First-principles data

With r²SCAN, we obtain for interstitial Mg in aluminum nitride (AlN) (charge-neutral) a minimum magnesium–aluminum separation r_min of 2.28 angstrom, a Mg–Al stretching force constant for the nearest Al atom of 11.0 eV/Å², a magnesium–aluminum separation for the 2nd through 5th closest neighboring aluminum atoms of 2.47 angstrom and a k_stretch(Mg–Al) for the 2nd–5th closest Al atoms to Mg of 6.9 eV/Å².